Calculated properties

Q: What does RPBE on rescaled r²SCAN geometries give for cleavage through a sheet of As on Si sites in the (111) plane of CoSi2 (Fm-3m) (fluorite-type structure, 2.05 As per nm² or 1 per 4 primitive cells of the plane, neutral cell, cut between atomic planes 1.53 Å apart, with Si outermost on both sides) (remark: not checked against measurements)?
A: The segregation energy per As atom from the bulk to the relaxed fracture surface (negative for an embrittler) is -1.38 eV, the change in relaxed work of separation ΔW_sep/W_sep,0 relative to the pure crystal is -16.7 % and the relaxed work of separation W_sep (both surfaces combined) is 2.19 J/m².